With scalar-relativistic r2SCAN, we obtain for a free pair of neutral germanium and cadmium atoms (lowest of the calculated electronic states) a highest occupied molecular orbital energy at a separation of 2.4 Å of -4.62 eV.
With scalar-relativistic r2SCAN, we obtain for an isolated pair of neutral Be and N atoms (lowest electronic state found) a highest occupied molecular orbital energy at a separation of 0.05 Å of -2.90 eV, a highest occupied molecular orbital energy at a separation of 0.07 Å of -2.81 eV, a highest occupied molecular orbital energy at a separation of 0.1 Å of -2.68 eV, a highest occupied molecular orbital energy at a separation of 0.125 Å of -2.50 eV, a highest occupied molecular orbital energy at a separation of 0.15 Å of -2.35 eV and a highest occupied molecular orbital energy at a separation of 0.2 Å of -2.49 eV.
With scalar-relativistic r2SCAN, we obtain for a free pair of neutral rubidium and tantalum atoms (lowest of the calculated electronic states) a highest occupied molecular orbital energy at a separation of 0.8 Å of -4.54 eV, a highest occupied molecular orbital energy at a separation of 0.9 Å of -4.45 eV, a highest occupied molecular orbital energy at a separation of 1 Å of -4.07 eV, a highest occupied molecular orbital energy at a separation of 1.1 Å of -4.75 eV, a highest occupied molecular orbital energy at a separation of 1.2 Å of -3.63 eV and a highest occupied molecular orbital energy at a separation of 1.3 Å of -3.98 eV.
Calculations on an isolated pair of neutral Cl and As atoms (lowest electronic state found) with scalar-relativistic r2SCAN yield a highest occupied molecular orbital energy at a separation of 0.2 Å of -3.97 eV, a highest occupied molecular orbital energy at a separation of 0.25 Å of -4.36 eV, a highest occupied molecular orbital energy at a separation of 0.3 Å of -4.15 eV, a highest occupied molecular orbital energy at a separation of 0.35 Å of -5.31 eV, a highest occupied molecular orbital energy at a separation of 0.4 Å of -3.66 eV and a highest occupied molecular orbital energy at a separation of 0.45 Å of -2.88 eV.
With scalar-relativistic r2SCAN, we obtain for a free pair of neutral helium and thallium atoms (lowest of the calculated electronic states) a highest occupied molecular orbital energy at a separation of 2.4 Å of -2.88 eV, a highest occupied molecular orbital energy at a separation of 2.6 Å of -2.88 eV and a highest occupied molecular orbital energy at a separation of 2.8 Å of -2.89 eV.
Calculations on a free pair of neutral germanium and tungsten atoms (lowest of the calculated electronic states) with scalar-relativistic r2SCAN yield a highest occupied molecular orbital energy at a separation of 1.4 Å of -4.28 eV, a highest occupied molecular orbital energy at a separation of 1.5 Å of -4.73 eV, a highest occupied molecular orbital energy at a separation of 1.6 Å of -4.78 eV, a highest occupied molecular orbital energy at a separation of 1.8 Å of -4.55 eV, a highest occupied molecular orbital energy at a separation of 2 Å of -4.59 eV and a highest occupied molecular orbital energy at a separation of 2.2 Å of -4.78 eV.
Calculations on a free pair of neutral tantalum and thallium atoms (lowest of the calculated electronic states) with scalar-relativistic r2SCAN yield a highest occupied molecular orbital energy at a separation of 1 Å of -4.42 eV, a highest occupied molecular orbital energy at a separation of 1.1 Å of -4.76 eV, a highest occupied molecular orbital energy at a separation of 1.2 Å of -4.45 eV, a highest occupied molecular orbital energy at a separation of 1.3 Å of -4.17 eV, a highest occupied molecular orbital energy at a separation of 1.4 Å of -3.97 eV and a highest occupied molecular orbital energy at a separation of 1.5 Å of -3.86 eV.
With scalar-relativistic r2SCAN, we obtain for an isolated pair of neutral Se and Mo atoms (lowest electronic state found) a highest occupied molecular orbital energy at a separation of 2.2 Å of -4.42 eV.
Calculations on a free pair of neutral germanium and osmium atoms (lowest of the calculated electronic states) with scalar-relativistic r2SCAN yield a highest occupied molecular orbital energy at a separation of 1.4 Å of -4.82 eV, a highest occupied molecular orbital energy at a separation of 1.5 Å of -4.89 eV, a highest occupied molecular orbital energy at a separation of 1.6 Å of -4.67 eV, a highest occupied molecular orbital energy at a separation of 1.8 Å of -4.82 eV and a highest occupied molecular orbital energy at a separation of 2 Å of -4.76 eV.
With scalar-relativistic r2SCAN, we obtain for a free pair of neutral chlorine and xenon atoms (lowest of the calculated electronic states) a highest occupied molecular orbital energy at a separation of 1.2 Å of -1.33 eV, a highest occupied molecular orbital energy at a separation of 1.3 Å of -2.27 eV, a highest occupied molecular orbital energy at a separation of 1.4 Å of -2.24 eV, a highest occupied molecular orbital energy at a separation of 1.5 Å of -2.21 eV, a highest occupied molecular orbital energy at a separation of 1.6 Å of -2.16 eV and a highest occupied molecular orbital energy at a separation of 1.8 Å of -2.67 eV.
With scalar-relativistic r2SCAN, we obtain for an isolated pair of neutral Cu and Se atoms (lowest electronic state found) a highest occupied molecular orbital energy at a separation of 0.6 Å of -2.20 eV, a highest occupied molecular orbital energy at a separation of 0.7 Å of -2.14 eV, a highest occupied molecular orbital energy at a separation of 0.8 Å of -5.60 eV, a highest occupied molecular orbital energy at a separation of 0.9 Å of -6.26 eV, a highest occupied molecular orbital energy at a separation of 1 Å of -6.55 eV and a highest occupied molecular orbital energy at a separation of 1.1 Å of -6.15 eV.
With scalar-relativistic r2SCAN, we obtain for a free pair of neutral aluminum and osmium atoms (lowest of the calculated electronic states) a highest occupied molecular orbital energy at a separation of 0.25 Å of -4.73 eV, a highest occupied molecular orbital energy at a separation of 0.3 Å of -3.24 eV, a highest occupied molecular orbital energy at a separation of 0.35 Å of -3.13 eV, a highest occupied molecular orbital energy at a separation of 0.4 Å of -3.24 eV, a highest occupied molecular orbital energy at a separation of 0.45 Å of -5.31 eV and a highest occupied molecular orbital energy at a separation of 0.5 Å of -5.14 eV.
Calculations on a free pair of neutral sulfur and hafnium atoms (lowest of the calculated electronic states) with scalar-relativistic r2SCAN yield a highest occupied molecular orbital energy at a separation of 1.2 Å of -3.61 eV, a highest occupied molecular orbital energy at a separation of 1.3 Å of -3.87 eV, a highest occupied molecular orbital energy at a separation of 1.4 Å of -4.51 eV, a highest occupied molecular orbital energy at a separation of 1.5 Å of -4.53 eV, a highest occupied molecular orbital energy at a separation of 1.6 Å of -4.53 eV and a highest occupied molecular orbital energy at a separation of 1.8 Å of -4.70 eV.
With scalar-relativistic r2SCAN, we obtain for a free pair of neutral manganese and hafnium atoms (lowest of the calculated electronic states) a highest occupied molecular orbital energy at a separation of 1.3 Å of -3.28 eV, a highest occupied molecular orbital energy at a separation of 1.4 Å of -3.51 eV, a highest occupied molecular orbital energy at a separation of 1.5 Å of -3.54 eV, a highest occupied molecular orbital energy at a separation of 1.6 Å of -3.86 eV, a highest occupied molecular orbital energy at a separation of 1.8 Å of -3.37 eV and a highest occupied molecular orbital energy at a separation of 2 Å of -3.71 eV.
With scalar-relativistic r2SCAN, we obtain for an isolated pair of neutral Co and Pd atoms (lowest electronic state found) a highest occupied molecular orbital energy at a separation of 1.3 Å of -4.11 eV, a highest occupied molecular orbital energy at a separation of 1.4 Å of -4.01 eV, a highest occupied molecular orbital energy at a separation of 1.5 Å of -3.84 eV, a highest occupied molecular orbital energy at a separation of 1.6 Å of -3.43 eV, a highest occupied molecular orbital energy at a separation of 1.8 Å of -3.96 eV and a highest occupied molecular orbital energy at a separation of 2 Å of -4.44 eV.
With scalar-relativistic r2SCAN, we obtain for a free pair of neutral chromium and strontium atoms (lowest of the calculated electronic states) a highest occupied molecular orbital energy at a separation of 0.6 Å of -5.33 eV, a highest occupied molecular orbital energy at a separation of 0.7 Å of -4.66 eV, a highest occupied molecular orbital energy at a separation of 0.8 Å of -5.47 eV, a highest occupied molecular orbital energy at a separation of 0.9 Å of -5.52 eV, a highest occupied molecular orbital energy at a separation of 1 Å of -4.55 eV and a highest occupied molecular orbital energy at a separation of 1.1 Å of -3.88 eV.
With scalar-relativistic r2SCAN, we obtain for an isolated pair of neutral B and Al atoms (lowest electronic state found) a highest occupied molecular orbital energy at a separation of 0.3 Å of -5.53 eV, a highest occupied molecular orbital energy at a separation of 0.35 Å of -5.45 eV, a highest occupied molecular orbital energy at a separation of 0.4 Å of -5.49 eV, a highest occupied molecular orbital energy at a separation of 0.45 Å of -5.61 eV, a highest occupied molecular orbital energy at a separation of 0.5 Å of -5.77 eV and a highest occupied molecular orbital energy at a separation of 0.6 Å of -6.18 eV.
Calculations on a free pair of neutral vanadium and iridium atoms (lowest of the calculated electronic states) with scalar-relativistic r2SCAN yield a highest occupied molecular orbital energy at a separation of 1.3 Å of -3.41 eV, a highest occupied molecular orbital energy at a separation of 1.4 Å of -3.53 eV, a highest occupied molecular orbital energy at a separation of 1.5 Å of -3.64 eV, a highest occupied molecular orbital energy at a separation of 1.6 Å of -3.75 eV and a highest occupied molecular orbital energy at a separation of 1.8 Å of -3.80 eV.
With scalar-relativistic r2SCAN, we obtain for a free pair of neutral beryllium and scandium atoms (lowest of the calculated electronic states) a highest occupied molecular orbital energy at a separation of 0.07 Å of -3.82 eV, a highest occupied molecular orbital energy at a separation of 0.1 Å of -3.49 eV, a highest occupied molecular orbital energy at a separation of 0.125 Å of -3.77 eV, a highest occupied molecular orbital energy at a separation of 0.15 Å of -3.82 eV, a highest occupied molecular orbital energy at a separation of 0.2 Å of -3.87 eV and a highest occupied molecular orbital energy at a separation of 0.25 Å of -3.81 eV.
Calculations on a free pair of neutral lithium and nitrogen atoms (lowest of the calculated electronic states) with scalar-relativistic r2SCAN yield a highest occupied molecular orbital energy at a separation of 0.25 Å of -11.54 eV, a highest occupied molecular orbital energy at a separation of 0.3 Å of -11.27 eV, a highest occupied molecular orbital energy at a separation of 0.35 Å of -10.97 eV, a highest occupied molecular orbital energy at a separation of 0.4 Å of -10.65 eV, a highest occupied molecular orbital energy at a separation of 0.45 Å of -10.29 eV and a highest occupied molecular orbital energy at a separation of 0.5 Å of -9.92 eV.
With scalar-relativistic r2SCAN, we obtain for a free pair of neutral sodium and silicon atoms (lowest of the calculated electronic states) a highest occupied molecular orbital energy at a separation of 2.4 Å of -3.88 eV.
Calculations on a free pair of neutral ruthenium and cadmium atoms (lowest of the calculated electronic states) with scalar-relativistic r2SCAN yield a highest occupied molecular orbital energy at a separation of 0.35 Å of -4.78 eV, a highest occupied molecular orbital energy at a separation of 0.4 Å of -5.02 eV, a highest occupied molecular orbital energy at a separation of 0.45 Å of -4.94 eV, a highest occupied molecular orbital energy at a separation of 0.5 Å of -5.25 eV, a highest occupied molecular orbital energy at a separation of 0.6 Å of -5.26 eV and a highest occupied molecular orbital energy at a separation of 0.7 Å of -4.76 eV.
With scalar-relativistic r2SCAN, we obtain for a free pair of neutral bromine and rubidium atoms (lowest of the calculated electronic states) a highest occupied molecular orbital energy at a separation of 2.2 Å of -4.65 eV and a highest occupied molecular orbital energy at a separation of 2.4 Å of -5.02 eV.
Calculations on a free pair of neutral tantalum and gold atoms (lowest of the calculated electronic states) with scalar-relativistic r2SCAN yield a highest occupied molecular orbital energy at a separation of 1 Å of -4.70 eV, a highest occupied molecular orbital energy at a separation of 1.1 Å of -4.89 eV, a highest occupied molecular orbital energy at a separation of 1.2 Å of -5.08 eV, a highest occupied molecular orbital energy at a separation of 1.3 Å of -4.16 eV, a highest occupied molecular orbital energy at a separation of 1.4 Å of -3.86 eV and a highest occupied molecular orbital energy at a separation of 1.5 Å of -3.60 eV.
Calculations on a free pair of neutral chlorine and mercury atoms (lowest of the calculated electronic states) with scalar-relativistic r2SCAN yield a highest occupied molecular orbital energy at a separation of 0.3 Å of -3.98 eV, a highest occupied molecular orbital energy at a separation of 0.35 Å of -2.22 eV, a highest occupied molecular orbital energy at a separation of 0.4 Å of -1.87 eV, a highest occupied molecular orbital energy at a separation of 0.45 Å of -3.00 eV, a highest occupied molecular orbital energy at a separation of 0.5 Å of -2.38 eV and a highest occupied molecular orbital energy at a separation of 0.6 Å of -2.05 eV.
Calculations on an isolated pair of neutral Mg and K atoms (lowest electronic state found) with scalar-relativistic r2SCAN yield a highest occupied molecular orbital energy at a separation of 0.125 Å of -3.05 eV, a highest occupied molecular orbital energy at a separation of 0.15 Å of -2.84 eV, a highest occupied molecular orbital energy at a separation of 0.2 Å of -2.29 eV, a highest occupied molecular orbital energy at a separation of 0.25 Å of -4.92 eV, a highest occupied molecular orbital energy at a separation of 0.3 Å of -5.69 eV and a highest occupied molecular orbital energy at a separation of 0.35 Å of -5.82 eV.
With scalar-relativistic r2SCAN, we obtain for an isolated pair of neutral K and Cd atoms (lowest electronic state found) a highest occupied molecular orbital energy at a separation of 0.25 Å of -3.48 eV, a highest occupied molecular orbital energy at a separation of 0.3 Å of -3.54 eV, a highest occupied molecular orbital energy at a separation of 0.35 Å of -5.09 eV, a highest occupied molecular orbital energy at a separation of 0.4 Å of -3.07 eV, a highest occupied molecular orbital energy at a separation of 0.45 Å of -1.00 eV and a highest occupied molecular orbital energy at a separation of 0.5 Å of -2.35 eV.
Calculations on a free pair of neutral phosphorus and iridium atoms (lowest of the calculated electronic states) with scalar-relativistic r2SCAN yield a highest occupied molecular orbital energy at a separation of 0.25 Å of -4.66 eV, a highest occupied molecular orbital energy at a separation of 0.3 Å of -4.15 eV, a highest occupied molecular orbital energy at a separation of 0.35 Å of -4.48 eV, a highest occupied molecular orbital energy at a separation of 0.4 Å of -5.30 eV, a highest occupied molecular orbital energy at a separation of 0.45 Å of -5.46 eV and a highest occupied molecular orbital energy at a separation of 0.5 Å of -5.82 eV.
With scalar-relativistic r2SCAN, we obtain for a free pair of neutral helium and beryllium atoms (lowest of the calculated electronic states) a highest occupied molecular orbital energy at a separation of 1.2 Å of -4.30 eV, a highest occupied molecular orbital energy at a separation of 1.3 Å of -4.39 eV, a highest occupied molecular orbital energy at a separation of 1.4 Å of -4.51 eV, a highest occupied molecular orbital energy at a separation of 1.5 Å of -4.64 eV, a highest occupied molecular orbital energy at a separation of 1.6 Å of -4.78 eV and a highest occupied molecular orbital energy at a separation of 1.8 Å of -5.03 eV.
With scalar-relativistic r2SCAN, we obtain for a free pair of neutral beryllium and oxygen atoms (lowest of the calculated electronic states) a highest occupied molecular orbital energy at a separation of 0.05 Å of -4.54 eV, a highest occupied molecular orbital energy at a separation of 0.07 Å of -4.41 eV, a highest occupied molecular orbital energy at a separation of 0.1 Å of -4.13 eV, a highest occupied molecular orbital energy at a separation of 0.125 Å of -3.82 eV, a highest occupied molecular orbital energy at a separation of 0.15 Å of -3.57 eV and a highest occupied molecular orbital energy at a separation of 0.2 Å of -3.13 eV.
Calculations on an isolated pair of neutral Be and Se atoms (lowest electronic state found) with scalar-relativistic r2SCAN yield a highest occupied molecular orbital energy at a separation of 0.35 Å of -3.17 eV, a highest occupied molecular orbital energy at a separation of 0.4 Å of -3.62 eV, a highest occupied molecular orbital energy at a separation of 0.45 Å of -4.68 eV, a highest occupied molecular orbital energy at a separation of 0.5 Å of -5.61 eV, a highest occupied molecular orbital energy at a separation of 0.6 Å of -6.18 eV and a highest occupied molecular orbital energy at a separation of 0.7 Å of -6.14 eV.
With scalar-relativistic r2SCAN, we obtain for an isolated pair of neutral N and Sb atoms (lowest electronic state found) a highest occupied molecular orbital energy at a separation of 1.6 Å of -6.62 eV and a highest occupied molecular orbital energy at a separation of 1.8 Å of -6.98 eV.